Crystal	Symmetry	Functional	Result
Cs3Ca2H7	I4/mmm	r2SCAN + SOC	valence spin splitting 0.00 meV; valence spin splitting coefficient α 0.00 eV Å; conduction spin splitting 0.00 meV; conduction spin splitting coefficient α 0.00 eV Å
YCoSn$_2$	#63	r²SCAN	resistivity times mean free path along worst axis 33.5 ×10⁻¹⁶ Ω m²